| Compound | Space group | System | Theory | Result |
|---|---|---|---|---|
| CoVSe4 (cobalt vanadium selenide) | Cmmm | under 10 GPa | DFT-LDA | longest center-to-vertex distance in the Se coordination polyhedron 2.355 Å; volume change -7.271 % |
| CdSeO3 | Pnma | - | DFT (PBEsol) | longest center-to-vertex distance in the Se coordination polyhedron 1.740 Å |
| ordered Al2S1.5Se1.5 | P2/m | uniaxial strain ∥ [100]: -1.5% | PBE+D3(BJ) | longest center-to-vertex distance in the Se coordination polyhedron 2.713 Å; ⟨ε⊥⟩ 0.344 % |
| BiSbSe3 | Cm | under 3 GPa | PBE+D3(BJ) | longest center-to-vertex distance in the Se coordination polyhedron 3.042 Å; volume change -7.282 % |
| ordered W0.75Mo0.25Se2 | Pmm2 | - | PBE+D3(BJ) | longest center-to-vertex distance in the Se coordination polyhedron 2.536 Å |
| CdMn2ZnSe4 (cadmium manganese zinc selenide) | Pm | biaxial ε∥ = +3%, (100) plane | DFT (PBE) | longest center-to-vertex distance in the Se coordination polyhedron 2.689 Å; lattice strain Δd/d0 of the (100) planes -2.431 % |
| Ge4SSe2Te | Pm | -0.5% uniaxial strain along [010] | rev-vdW-DF2 | longest center-to-vertex distance in the Se coordination polyhedron 2.613 Å; ⟨ε⊥⟩ 0.271 % |
| In6Se7 | P21/m | at 1 GPa | DFT (PBEsol) | longest center-to-vertex distance in the Se coordination polyhedron 3.074 Å; volume change -2.310 % |
| In4ISe2S | Cm | at 2 GPa | rev-vdW-DF2 | longest center-to-vertex distance in the Se coordination polyhedron 2.702 Å; volume change -8.254 % |